DFT results

According to DFT-PBEsol, ordered Mg0.5Zn0.5Se (11-20) (space group P3m1) (film thickness 6.1 Å) has a computed minimum direct band gap of 2.493 eV. At the GFN1-xTB (tight binding) level, ordered In0.25Ga0.75N (space group P3m1) shows a volume per atom of 13.9 Å³/atom. According to r²SCAN+rVV10, ordered Hf0.25Zr0.25Ti0.5Si2 (space group Cm) has a DOS near EF (about ±0.4 eV) of 0.242 states/eV per atom. According to DFT-PBE, ordered InAs0.25Sb0.25P0.5 (space group Amm2) has a computed Eg of 0.00 eV.